First-principles data

1. non-crystalline Al2O3 layer over a non-crystalline InGaZn4O7 underlayer, Zn atom (bonded to 3 O at 1.97 to 2.08 Å and 1 Zn at 2.51 Å; 1.7 Å from the defect's centre; 2.2 Å into the amorphous InGaZn4O7 from the interface) at an O vacancy (charge 0; 1.4 Å into the amorphous InGaZn4O7 from the interface) in a stack: HSE (remark: one small model of the interface) ground-state Zn partial charge from intrinsic atomic orbitals 1.13 e
2. non-crystalline HfO2 layer over a non-crystalline In3GaZn2O8 underlayer, Zn atom (bonded to 3 O at 1.86 to 1.92 Å; 1.3 Å from the defect's centre; 1.5 Å into the amorphous In3GaZn2O8 from the interface) at an O vacancy with added 2 H (charge +4; 0.3 Å into the amorphous In3GaZn2O8 from the interface) in a stack: HSE (remark: one small model of the interface; includes a wider rearrangement of the stack; the passivant doesn't stay bonded at the defect) ground-state Zn partial charge from intrinsic atomic orbitals 1.49 e